Within SevenNet-0 (machine-learned potential), ordered Sc2Ta0.5Nb0.5Co3 [I4/mmm] is found to have a min. optical phonon freq. at Γ (imag. as negative) of -33.15 cm⁻¹.
BiKF6 [R-3] was studied in HSE, where its min. optical phonon freq. at Γ (imag. as negative) equals 60.12 cm⁻¹.
Within vdW-DF2, Sn2PbSe3 [P-3m1] is found to have a min. optical phonon freq. at Γ (imag. as negative) of -44.36 cm⁻¹.
Mg2N [R-3m] was studied in rVV10, where its min. optical phonon freq. at Γ (imag. as negative) equals 265.7 cm⁻¹.
Pd2CuGa [P4/mmm] (+1.6% biaxial strain in the (001) plane) was studied in PET-OMat-S (machine-learned potential), where its min. optical phonon freq. at Γ (imag. as negative) equals 97.40 cm⁻¹.
Within PET-OMat-S (machine-learned potential), Pb4AsSbBr2 [P2/m] is found to have a min. optical phonon freq. at Γ (imag. as negative) of 20.43 cm⁻¹.
Within DFT-LDA, SnNiPd2 [P4/mmm] is found to have a min. optical phonon freq. at Γ (imag. as negative) of 117.2 cm⁻¹.
Within PET-MAD-S 1.6 (machine-learned potential), CuAgCa2S2F2 [P-4m2] is found to have a min. optical phonon freq. at Γ (imag. as negative) of -50.19 cm⁻¹.
In2HfC [P63/mmc] was studied in GGA-PBEsol, where its min. optical phonon freq. at Γ (imag. as negative) equals 34.37 cm⁻¹.
In2Au6Ag [C2/m] was studied in SevenNet-l3i5 (machine-learned potential), where its min. optical phonon freq. at Γ (imag. as negative) equals 24.96 cm⁻¹.
Within PET-OMat-S (machine-learned potential), CoRh2Sr2 [Immm] is found to have a min. optical phonon freq. at Γ (imag. as negative) of 81.53 cm⁻¹.
Within PET-OMat-S (machine-learned potential), SnCoSm [P4/nmm] is found to have a min. optical phonon freq. at Γ (imag. as negative) of 71.88 cm⁻¹.
Within PET-MAD-S 1.6+D3(BJ) (machine-learned potential), C28H30O2S2 [P-1] is found to have a min. optical phonon freq. at Γ (imag. as negative) of 31.25 cm⁻¹.
Within MACE-MPA-0 (machine-learned potential), Ta5CoNb2 [Imm2] is found to have a min. optical phonon freq. at Γ (imag. as negative) of 69.40 cm⁻¹.
Within rVV10, C8H28F6N2O4V2 [P-1] (at 2 GPa) is found to have a min. optical phonon freq. at Γ (imag. as negative) of 50.08 cm⁻¹.
Within r2SCAN+D3(BJ), C38H22 [P21/c] is found to have a min. optical phonon freq. at Γ (imag. as negative) of 32.08 cm⁻¹.
CdCr2C [R3m] was studied in MACE-MPA-0 (machine-learned potential), where its min. optical phonon freq. at Γ (imag. as negative) equals 73.84 cm⁻¹.
Within GGA-PBEsol, Ba2La2O5 [P4/mmm] is found to have a min. optical phonon freq. at Γ (imag. as negative) of -122.3 cm⁻¹, an average ε∞ of 4.516 and an isotropically averaged refractive index n(λ → ∞) of 2.125.
Sc4WMn5 [P4/mmm] was studied in PET-OMat-S (machine-learned potential), where its min. optical phonon freq. at Γ (imag. as negative) equals 55.97 cm⁻¹.
Within MACE-MPA-0 (machine-learned potential), Sn2Cr5V [P-4m2] is found to have a min. optical phonon freq. at Γ (imag. as negative) of 62.41 cm⁻¹.
Within GGA-PBEsol, TlHBr2 [I4/mcm] is found to have a min. optical phonon freq. at Γ (imag. as negative) of 22.38 cm⁻¹, an average ε∞ of 4.691 and an isotropically averaged refractive index n(λ → ∞) of 2.166.
Within PET-MAD-S 1.6 (machine-learned potential), WLa4As2Te [P2/m] is found to have a min. optical phonon freq. at Γ (imag. as negative) of -55.76 cm⁻¹.
Sc2Rb2P2S [I4/mmm] was studied in PET-MAD-S 1.6 (machine-learned potential), where its min. optical phonon freq. at Γ (imag. as negative) equals -30.04 cm⁻¹.
AuY3Mg3Si2 [P-62m] was studied in PET-MAD-S 1.6 (machine-learned potential), where its min. optical phonon freq. at Γ (imag. as negative) equals 94.96 cm⁻¹.
Within PET-OMat-S (machine-learned potential), InLaSeTe [R3m] is found to have a min. optical phonon freq. at Γ (imag. as negative) of 46.55 cm⁻¹.
Within GGA-PBEsol, HgZnSe2 [P63mc] is found to have a min. optical phonon freq. at Γ (imag. as negative) of 22.21 cm⁻¹.
PbZnTe2 [R3m] (-1% biaxial strain in the (0001) plane) was studied in r2SCAN+D3(BJ), where its min. optical phonon freq. at Γ (imag. as negative) equals 24.27 cm⁻¹.
Within r²SCAN, AlFe2Ti [P4/mmm] (-0.75% biaxial strain in the (100) plane) is found to have a min. optical phonon freq. at Γ (imag. as negative) of 201.4 cm⁻¹.
InGaCuPt [F-43m] was studied in MACE-MPA-0 (machine-learned potential), where its min. optical phonon freq. at Γ (imag. as negative) equals 45.74 cm⁻¹.
Within EAM (force field), Ta3Co2Mo4 [P-3m1] is found to have a min. optical phonon freq. at Γ (imag. as negative) of 76.35 cm⁻¹.
Au3Li2Gd [P4/mmm] was studied in SevenNet-l3i5 (machine-learned potential), where its min. optical phonon freq. at Γ (imag. as negative) equals 44.34 cm⁻¹.
Hg5SnS6 [P2/m] was studied in PET-OMat-S (machine-learned potential), where its min. optical phonon freq. at Γ (imag. as negative) equals -163.9 cm⁻¹.